* Rb2GeVF6 in Fm-3m: r2SCAN+U shifted to the HSE06 gap refractive index at long wavelengths 1.63, electronic permittivity 2.65, refractive index at 589 nm 1.65, Abbe number 32, onset of direct absorption at 1 per μm 3.62 eV, computed onset above band gap 0.08 eV
* Al5C3N in P6_3mc: r2SCAN shifted to the HSE06 gap refractive index at long wavelengths 2.48, electronic permittivity 6.15, refractive index at 589 nm 2.59, birefringence at long wavelengths 0.154, birefringence at 589 nm 0.184, onset of direct absorption at 1 per μm 3.17 eV